Calculated properties

V2NiRh3 (No. 65) | r2SCAN | unscreened plasma energy of free electrons: 4.13 eV | least unscreened plasma energy over polarisations: 3.67 eV | lowest plasmon: 9.86 eV | plasmonic quality −ε1/ε2 at 633 nm: 0.17 | sunlight absorbed by an opaque piece: 31 % | daylight through a 10 nm film: 8 %
Hf3CuAl3Si2 (P-62m) | r2SCAN | unscreened plasma energy of free electrons: 1.82 eV | lowest plasmon: 17.99 eV | sunlight absorbed by an opaque piece: 43 % | daylight through a 10 nm film: 19 % | width of hyperbolic range: 0.00 eV | mean interband ε2 from 800 to 2500 nm: 45
CoSeI (No. 59) | r2SCAN+rVV10 | unscreened plasma energy of free electrons: 2.02 eV | least unscreened plasma energy over polarisations: 0.74 eV | lowest plasmon: 19.44 eV | sunlight absorbed by an opaque piece: 60 % | daylight through a 10 nm film: 38 % | width of hyperbolic range: 0.09 eV
ScMgSb (No. 129) | r2SCAN | unscreened plasma energy of free electrons: 2.80 eV | least unscreened plasma energy over polarisations: 1.81 eV | lowest plasmon: 14.31 eV | sunlight absorbed by an opaque piece: 60 % | daylight through a 10 nm film: 26 % | width of hyperbolic range: 0.00 eV
Nb3CoAl3Si2 (P-62m) | r2SCAN | unscreened plasma energy of free electrons: 2.67 eV | least unscreened plasma energy over polarisations: 2.36 eV | lowest plasmon: 19.24 eV | plasmonic quality −ε1/ε2 at 633 nm: 0.18 | sunlight absorbed by an opaque piece: 43 % | daylight through a 10 nm film: 21 %
CaAg2Au2 (No. 139) | r2SCAN | unscreened plasma energy of free electrons: 5.90 eV | least unscreened plasma energy over polarisations: 4.77 eV | lowest plasmon: 7.62 eV | plasmonic quality −ε1/ε2 at 633 nm: 0.28 | sunlight absorbed by an opaque piece: 35 % | daylight through a 10 nm film: 34 %
SrLa2Zn (No. 123) | r2SCAN | unscreened plasma energy of free electrons: 3.18 eV | least unscreened plasma energy over polarisations: 2.92 eV | lowest plasmon: 10.33 eV | plasmonic quality −ε1/ε2 at 633 nm: 0.49 | sunlight absorbed by an opaque piece: 37 % | daylight through a 10 nm film: 33 %
SrRhCu (No. 74) | r2SCAN | unscreened plasma energy of free electrons: 3.19 eV | least unscreened plasma energy over polarisations: 2.71 eV | lowest plasmon: 21.22 eV | plasmonic quality −ε1/ε2 at 633 nm: 0.16 | sunlight absorbed by an opaque piece: 42 % | daylight through a 10 nm film: 25 %